Crystal & Symmetry & Case & Functional & Remark & Hole eff. mass (directional harmonic avg.) [m0] \\
\hline
C10H8N6 & P21/c & +3.38% shear strain between [100] and [010] & r²SCAN+D4 & doubtful & 3.365 \\
BaLuO$_{6}$I & No. 149 & - & WC & doubtful & 5.478 \\
As$_{2}$S$_{2}$Se & No. 160 & -0.5% isotropic strain within the (0001) plane & LAK & doubtful & 2.093 \\
F$_{6}$K$_{2}$LaNa & No. 87 & (001) biaxial strain, ε$_{∥}$ = +1.5%, ε$_{⊥}$ = 0 & hybrid DFT (HSE06) & doubtful & 4.666 \\
CsGeO$_{6}$Cl & No. 149 & +1.6% strain along the [11-20] axis, no transverse cell relaxation & DFT (r2SCAN) & doubtful & 6.067 \\
Cu2CdSiSe3Te & Cm & - & DFT (r2SCAN) & - & 0.269 \\
LiCdInSe$_{3}$ & No. 8 & +1% isotropic strain within the (010) plane & TASK & doubtful & 0.612 \\
SrCaSi$_{4}$O$_{10}$ & No. 1 & - & DFT (r2SCAN) & doubtful & 2.537 \\
Mg$_{3}$Hg$_{2}$Se$_{5}$ & No. 119 & +0.75% isotropic strain within the (001) plane & DFT (LDA) & - & 0.290 \\
C$_{38}$H$_{52}$N$_{2}$O$_{2}$ & No. 2 & - & r²SCAN+D4 & - & 2.872 \\
Ag$_{2}$LaSbTe$_{3}$S & No. 6 & constrained to the Na$_{2}$LaSbTe$_{3}$S lattice & rVV10 & doubtful: the gap is so narrow that the bands may be inverted & 0.284 \\
Ga$_{3}$Al$_{3}$Sb$_{2}$PAs$_{3}$ & No. 8 & uniaxially strained by -3% along [100] & optB88-vdW & - & 0.159 \\
MgZn$_{7}$S$_{5}$Se$_{3}$ & No. 156 & - & DFT (r2SCAN) & - & 0.450 \\
ilmenite-type zinc metastannate & No. 148 & +1% strain along the [0001] axis, no transverse cell relaxation & DFT (r2SCAN) & doubtful & 2.571 \\
tetragonal perovskite potassium niobate & - & -1% isotropic strain within the (110) plane & DFT (r2SCAN) & doubtful & 1.477 \\
Ge6SSeTe4 & P-3m1 & - & revTPSS & doubtful: the gap is so narrow that the bands may be inverted & 0.027 \\